tetragonal calcium chromate (CaCrO4) (space group I41/amd) by r2SCAN+rVV10 -> theoretical density 3.22 g cm⁻³, E_hull (compound itself excluded from the hull) -167 meV/atom, E_coh per atom 5.44 eV atom⁻¹; vs measured: density 3.142 g/cm³ (chromatite, X-ray density from cell)
tetragonal Sc4As2O (space group I4/mmm) by DFT (r2SCAN) -> ΔEf -1.7 eV atom⁻¹
Ba2Cd(BO3)2 (space group C2/m) by hybrid DFT (HSE06) -> calculated bandgap 5.0 eV
cubic magnesium rhodium antimonide MgRh2Sb(331) surface (space group Fm-3m) by DFT (r2SCAN) -> surface formation energy 0.9 J/m²
monoclinic nickel titanium sulfide NiTi4S8 (space group C2/m) by DFT (r2SCAN) -> ΔEf -1.4 eV atom⁻¹
hexagonal Nb-Pt compound Nb5Pt3 (space group P63/mcm) by DFT (r2SCAN) (remark: the magnetic order is undecided) -> total magnetic moment per atom 0.2 μB/atom
orthorhombic silver niobate (AgNbO3) (space group Cmcm) by hybrid DFT (HSE06) -> total magnetic moment per atom 0.0 μB/atom
trigonal Mg3SeS2 (space group P-3m1) by r2SCAN+rVV10 -> ΔEf -1.6 eV atom⁻¹
rhombohedral lanthanum copper scandium oxide La3Cu28ScO48 (space group R3) by r2SCAN+U -> ΔEf -1.0 eV atom⁻¹
MgSiF6 (space group R-3) by r2SCAN+rVV10 -> volume per atom 11 Å³ per atom
beta-gallium oxide (space group C2/m), N substitutional on O (N_O) by the study of a defect (r2SCAN, along one configuration coordinate) -> full width at half height of the defect luminescence band at 300 K 0.63 eV, defect electron-phonon coupling strength (Huang-Rhys S) 17.8
Ba2SiTe4 (space group P21/m), interstitial Mn by r2SCAN+rVV10, against HSE06's band edges -> defect donor level below the conduction band edge 0.54 eV, acceptor charge transition level referenced to the VBM 1.41 eV, min(ET − EV, EC − ET) for the deepest defect level 0.81 eV